Simulation summary

formula	space group	case	method	remark	result
UWB4	No. 65	-	HSE06	-	density of states N(E) averaged over approximately EF ± 0.4 eV 0.262 states/eV per atom; spin polarization P close to the Fermi level -8.51 %; largest single-site spin moment (m_max) 1.551 Bohr magnetons
CdHg2Zn3Te6	No. 8	-	HSE06	-	a-axis length 14.88 Å; b 4.487 Å; lattice parameter c 12.73 Å
BaZnSe2	P42/m	(101) surface, 4.3 Å film	r2SCAN+SOC	doubtful: it includes the strain energy of another functional's geometry	specific surface energy 0.36 J m-2
Fe9PtNi2	No. 123	Cu-on-Fe substitution (next to 8 Fe), 1 in 18	r2SCAN	-	density of states N(E) averaged over approximately EF ± 0.4 eV 0.803 states/eV per atom; spin polarization P close to the Fermi level -67.94 %; largest single-site spin moment (m_max) 2.991 Bohr magnetons
Ta2Nb2MoP5	P-6m2	Bi substituting for Ta, 1 in 6	HISS	-	density of states N(E) averaged over approximately EF ± 0.4 eV 0.255 states/eV per atom
ZrTi2Pd3GeSi2	No. 8	-	optPBE-vdW	-	hole effective mass (harmonic mean over directions) 0.803 m0; median ħω of optical transitions 2.443 eV
Sr2LaInTe4	No. 10	neutral vacancy on the Sr sublattice (site 2 of 2), 32-atom cell	CAM-B3LYP	doubtful: the k-mesh, or the interpolation on it, may be too coarse	calculated largest Eg near the Fermi energy 1.711 eV; calculated energy separation between the highest filled and lowest empty states 0.000 eV
Sc2Rh3Sn2	No. 8	-	mBEEF	-	density of states N(E) averaged over approximately EF ± 0.4 eV 0.401 states/eV per atom